AM05 predicts that TiGeO4 (space group I-4m2, no. 119) has a calculated smallest direct gap of 2.590 eV.

DFT-PBEsol predicts that MgTi3Ru4 (space group R-3m, no. 166) (ε_biax = -1% in the (0001) plane) has a density of states within about 0.2 eV of the Fermi level of 0.674 states/eV per atom, an energy relative to the unstrained cell of 2.873 meV/atom and a mean in-plane stress, positive in tension of -3.234 GPa.

DFT-r2SCAN gives NaCd4Bi3 (space group P4/mmm, no. 123) a volume of 31.4 Å³/atom.

PET-OMat-S (machine-learned potential) gives Nb5Mo4 (space group P-3m1, no. 164) a bulk modulus of 206 GPa.

r2SCAN+D3(BJ) predicts that CIN (space group Pmmn) has a calculated band gap of 4.30 eV.

PET-OMAD-S (machine-learned potential) predicts that Sn2InN (space group R3m, no. 160) (remark: without LO-TO splitting) has a highest zone-center phonon of 271 cm-1.

vdW-DF3-opt2 gives Zn2PN3 (space group Cmc21, no. 36) (uniaxial strain ∥ [100]: +2.4%) a calculated smallest direct gap of 3.382 eV.

DFT-PBEsol predicts that Cs2SCl2Br4 (space group I4/mmm, no. 139) has a formation energy of -1.08 eV/atom.

DFT-r2SCAN gives ZrRhPdAg (space group Pmmm, no. 47) (using the ZrRhPdCu cell parameters) a density of states within about 0.2 eV of the Fermi level of 0.191 states/eV per atom, a mean Fermi velocity of 4.239 10⁵ m/s, a shear modulus (Hill average) of 105.5 GPa, a Young's modulus (Hill average) of 278.1 GPa, a Poisson's ratio (Hill average) of 0.318 and a longitudinal speed of sound in a polycrystal of 5.933 km/s.

DFT-HSE06 predicts that cubic K2OsBr6 (uniaxial strain ∥ [111]: +2%) has a magnetic moment of 0.22 μB/atom.

mBJ predicts that Ga2Al4P5As (space group Cm) (+1% biaxial strain in the (001) plane) has a hole mass (harmonic mean over directions) of 0.372 m_e.

DFT-PBEsol predicts that M-Nb2O5 (space group I4/mmm, no. 139) (uniaxial strain ∥ [110]: -2%) has a lowest optical phonon at the zone centre (negative if imaginary) of -114.0 cm⁻¹.

DFT-PBEsol predicts that Co4Al3Ni (space group Immm, no. 71) (using the Co4Pt3Ni cell parameters) has a magnetic moment of 0.41 μB/atom.

DFT-PBEsol gives La2CuIrAs2O2 (space group P-4m2, no. 115) (ε_biax = -3% in the (001) plane) a volume of 17.3 Å³/atom.

MS-PBEl predicts that MgCuF6 (space group C2/m) has a density of states within about 0.2 eV of the Fermi level of 0.434 states/eV per atom.

PET-OMAD-S (machine-learned potential) predicts that Li2SiSe3 (space group Cmc21, no. 36) has a shear modulus (Hill average) of 12.26 GPa, a Young's modulus (Hill average) of 32.53 GPa, a Poisson's ratio (Hill average) of 0.326, a longitudinal speed of sound in a polycrystal of 3.731 km/s, a transverse speed of sound in a polycrystal of 1.895 km/s and an elastic Debye temperature of 223.6 K.

r2SCAN+rVV10 gives C24Cl16N2 (space group P21/c, no. 14) a formation energy of -0.03 eV/atom.

PET-MAD-S 1.6 (machine-learned potential) predicts that ScPt2Cd (space group P4/mmm) has an elastic constant C44 of 62.88 GPa, a Poisson's ratio (Hill average) of 0.353, a longitudinal speed of sound in a polycrystal of 3.879 km/s, a transverse speed of sound in a polycrystal of 1.849 km/s and an elastic Debye temperature of 239.9 K.

DFT-r2SCAN predicts that In2Ga3Al3N8 (space group P3m1, no. 156) has an electron effective mass of 0.20 m_e.

DFT (LDA) predicts that RbTlLi2Cd2Te4 (space group C222, no. 21) has a volume of 28.2 Å³/atom.

DFT (LDA) predicts that BaVS3 (space group Pm-3m) (at 4 GPa) (remark: doubtful) has a largest spin moment on one atom of 0.281 μB.

DFT (LDA) predicts that MgRhCo2C (space group P4/mmm, no. 123) (ε_biax = +0.75% in the (001) plane) has a calculated band gap of 0.00 eV.

optPBE-vdW gives CoPdPt6Ge4 (space group Pm, no. 6) a density of states within about 0.4 eV of the Fermi level of 0.403 states/eV per atom.

DFT-HSE06 predicts that LiGaCl4 (space group I-4, no. 82) (at 2 GPa) has a volume of 23.6 Å³/atom.